DFT results

a Ge dangling bond (backed by three O) with B in place of the Ge near the interface of GeO2 on Ge(001), 3.6 Å into the amorphous GeO2 from interface 2; HISS (remark: one site in one model; a nearby site is lower; a lower state of another sort isn't counted; not checked against measurements); passivation reaction energy (negative if exothermic) exchanging atoms with α-rhombohedral B and Ge (Fermi level at mid-gap of Ge) -3.74 eV